Calculated properties

compound  system  theory  remark  enthalpy at 298 K relative to the separated reactants [kJ/mol]
product complex of the gas-phase protolysis RuCp2 + HCl → RuCpCl + CpH  singlet  PW6B95-D3(BJ)//ωB97X-D3(BJ)  not checked against measurements  53.8
product complex of the gas-phase reaction Si(CH3)3(NHSi(CH3)3) + Si(OH)(OSiH3)3 → Si(OH)(CH3)3 + Si(CH3)3(NHSi(OSiH3)3)  singlet; second reactant: a molecular model of a lone silanol; surface modeled: silica  ωB97M-V//ωB97X-D3(BJ)  not checked against measurements  -46.0
pre-reactive complex for the protonolysis reaction MoO₂Br₂ + N₂H₄ → MoO₂(NH₂NH)Br + HBr in the gas phase  singlet  PW6B95-D3(BJ)//ωB97X-D3(BJ)  not checked against measurements  -76.5
the reactant complex of the gas-phase oxidative addition RhCl(PF3)2 + HCl → RhHCl2(PF3)2  singlet  PW6B95-D3(BJ)//ωB97X-D3(BJ)  not checked against measurements  -72.2
the product complex of the gas-phase protolysis Ir(EtCp)(cod) + HI → Ir(cod)I + EtCpH  singlet; EtCpH: 1-ethylcyclopentadiene, cod: 1,5-cyclooctadiene  r2SCAN-D4//ωB97X-D3(BJ)  not checked against measurements  -53.3
reactant complex of the gas-phase abstraction Ru(C2H5)Cp(CO)2 + CH3 → Ru(C2H4)Cp(CO)2 + CH4  doublet  PW6B95-D3(BJ)//ωB97X-D3(BJ)  not checked against measurements  -2.5
the reactant complex of the gas-phase reaction MoCl5 + HOSiH2OSiH2OH → Mo(OSiH2OSiH2OH)Cl4 + HCl  doublet; second reactant: a molecular model of a pair of neighbouring silanols; surface modeled: silica  PBE0-D3(BJ)//ωB97X-D3(BJ)  not checked against measurements  -67.6
product complex for Si(OCH₃)₃(CH₂CH₂CH₃) + Si(O)(OSiH₃)₃ → Si(OCH₃)₃(CH₂CHCH₃) + Si(OH)(OSiH₃)₃ in the gas phase  doublet; second reactant: a molecular model of a non-bridging oxygen, which is an Si-O radical; surface modeled: silica  r2SCAN-D4//ωB97X-D3(BJ)  not checked against measurements  -166.6